Formula & Symmetry & System & Functional & Remark & Result \\
\hline
amorphous In-Ga-O with In:Ga = 1:5 & - & O atom (neighbours Ga at 1.85 Å (which has 4 O), Ga at 1.92 Å (5 O), Ga at 1.98 Å (5 O)), pristine structure from quench run 1, 1 eV line broadening, absolute energy scale set by the measured peak of ZnO & LAK with a full core hole on r2SCAN geometries & not checked against measurements; a learned potential made the glass & O K-edge σ_abs at peak 1 of 3 1.10 Mb; oxygen K-edge photoabsorption cross section at peak 2 of 3 0.78 Mb; maximum cross-section of the 3rd of 3 peaks in the O K-edge absorption spectrum 0.62 Mb \\
Si-doped InN (P63mc, 1.39% of In sites substituted, 4.5×10²⁰ cm⁻³) & - & regularly spaced neutral dopants, constrained to the pristine r2SCAN cell, no SO coupling & TASK on r2SCAN geometries & the same calculation in HSE06 missed its lab check & conductivity effective mass along c (pristine host, rigid-band model, same electron density) 0.288 m_0; optical mass tensor component normal to c for undoped host bands rigidly filled to the same electron density 0.318 m_0 \\
β-Ga2O3 & C2/m, no. 12 & Se_O, O site with Ga coordination number 4 and average bond distance 2.01 Å, supercell moment 0 μB for charge +4, 1 μB for charge +3, metastable atomic arrangement for charge +3 & hybrid DFT (HSE06) & it has rearranged away from the named sites; one charge is never the lowest (negative U); an unsure charge correction; from an extrapolated curve; such barriers missed their lab check, and real ones can be far lower & height of the crossing point above the initial-state minimum in the configuration coordinate diagram, electron capture at q = +4 0.01 eV; Marcus barrier height for electron trapping at the defect with charge +4 0.00 eV \\
gaseous Al(CH2SiMe3)Cl2 & - & name: dichloro(trimethylsilylmethyl)aluminium & binary-encounter-Bethe (BEB) theory on G0W0 levels//ωB97X-D3(BJ) & not checked against measurements & electron-impact total ionization cross section (TICS) at 12 eV 0.452 Å²; electron-impact total ionization cross section (TICS) at 15 eV 3.30 Å²; electron-impact total ionization cross section (TICS) at 20 eV 9.69 Å²; electron-impact total ionization cross section (TICS) at 30 eV 18.2 Å²; electron-impact total ionization cross section (TICS) at 50 eV 24.4 Å²; electron-impact total ionization cross section (TICS) at 70 eV 25.3 Å² \\
solid Ta(C5Me5)2H3 & - & molecular solid, P21/c, 8 f.u. per primitive cell & rev-vdW-DF2 & this method missed its lab check on differences between like compounds; this functional's sublimation energies depend on the pseudopotentials & vibrationless sublimation energy Δ_subE at 0 K 123.3 kJ/mol; sublimation enthalpy at 298 K from the static energy with a −2RT correction 118.3 kJ/mol; cohesive energy of the crystal relative to unrelaxed molecules 128.0 kJ/mol; ΔE_intra (crystal conformation → relaxed gas-phase conformation) -4.7 kJ/mol \\
the reaction Ir(EtCp)(cod)* → Ir(cyclo[CCH2CH2CHCHCH2CH2CH])(EtCp)* + H* on Ir(111) precovered with 5.6 CO per nm² & - & 1.61 nm² cell, cod: 1,5-cyclooctadiene & RPBE//rev-vdW-DF2 & the barrier may be too high, as the path starts above the reactants' lowest state; any barrier to entering the layer is left out & transition-state energy relative to the gas-phase reactant 2.88 eV \\
a Si dangling bond (backed by two Si and one O) with added H near the interface of Hf0.5Zr0.5O2/SiO2 on Si(001) & - & 0.5 Å into the Si from interface 4, the lower (001) face of Si against SiO2 & DFT (r2SCAN) & one site in one model; this method missed its lab check & Si-H bond length, charge state 0 1.488 angstrom; harmonic Si–H stretching wavenumber in charge state 0 2179 cm-1; anharmonically corrected Si-H stretching frequency, q = 0 2108 cm-1; harmonic ν(Si-D) at q = 0 1568 cm-1; Si-D local vibrational mode (LVM) frequency with anharmonic correction, charge state 0 1531 cm-1 \\
(Li, Y)-codoped w-ZnO with Li on 8.33% and Y on 8.33% of cation sites & - & fully relaxed, single Zn40Li4Y4O48 SQS & r2SCAN+rVV10 & - & ECN(Zn) 3.9; average length of bonds to Zn 1.969 angstrom; ECN(Li) 3.9; average length of bonds to Li 1.985 angstrom; ECN(Y) 4.2; average length of bonds to Y 2.148 angstrom \\